{"compound": "NaCaAlH6", "space_group": "F-43m", "method": "PBEsol", "hole mass (harmonic mean over directions) [m_e]": 0.484, "shear modulus (Hill average) [GPa]": 29.49, "Young's modulus (Hill average) [GPa]": 71.19, "elastic constant C11 [GPa]": 76.97, "elastic constant C12 [GPa]": 22.22}